Computed values

DFT-r2SCAN gives ScIr₆Ga₅ (#65) a resistivity × MFP, worst axis of 27.8 ×10⁻¹⁶ Ω m².
DFT-r2SCAN gives Dy₂ReC₂ (#62) a resistivity × MFP, worst axis of 32.7 ×10⁻¹⁶ Ω m².